DFT results

* Au2 Mn3 Pd3 (space group Cmmm, No. 65): DFT (r2SCAN) absolute value of the spin moment μ$_S$ at the Mn site (SOC included) 4.20 Bohr magnetons, total spin magnetic moment with spin-orbit coupling 5.00 μB per formula unit